With r²SCAN, we obtain for a neutral Cu vacancy (14-fold site) in Pd5Cu5B2 (space group F-43m) (24-atom cell, from the pure elements) a formation enthalpy of 1.13 eV.

With HSE06, we obtain for a neutral Pt vacancy in YRhPt (space group Imma, #74) (36-atom supercell, elemental reference states) (remark: doubtful: it includes the strain energy of another functional's geometry) a formation enthalpy of 3.12 eV.